We ran r²SCAN on Ta4Au2CN (space group P-3m1) and found that its theoretical band gap with spin-orbit coupling is 0.00 eV.
We ran r2SCAN+rVV10 on Cs$_{4}$Np$_{3}$S$_{8}$V (space group R$\bar{3}$m) and found that its theoretical band gap with spin-orbit coupling is 0.00 eV.